Q: What does DD-PBE0 on HSE06 geometries give for lithium incorporated on the gallium sublattice neighboring oxygen incorporated on the nitrogen sublattice in wurtzite GaN (charge 0, spin 1/2, about Cs symmetry, nucleus: Ga with 4 N at 1.93 to 1.95 Å, 1.94 Å from the atom with the most spin) (remark: the isotropic part lacks core polarization)?
A: The isotropic hf interaction constant a of ⁶⁹Ga is -94.1 MHz and the dipolar hyperfine coupling T(⁶⁹Ga) (A∥ = A_iso + 2T) is -1.24 MHz.

Q: What does PBEsol on HSE06 geometries give for zirconium incorporated on the gallium sublattice neighboring an oxygen interstitial in β-Ga2O3 (C2/m) (charge 0, spin 1/2, on the Ga site with 6 O at a mean 2.00 Å, about C1 symmetry, nucleus: Ga with 4 O at 1.83 to 1.89 Å, 2.38 Å from the atom with the most spin) (remark: this charge is never the stable one; the isotropic part lacks core polarization)?
A: The isotropic hf interaction constant a of ⁶⁹Ga is -31.7 MHz and the dipolar hyperfine coupling T(⁶⁹Ga) (A∥ = A_iso + 2T) is -0.56 MHz.